First-principles data

Q: What does PW91 give for AuCuSn2 [R-3] (remark: without LO-TO splitting)?
A: The top optical phonon is 199 cm⁻¹.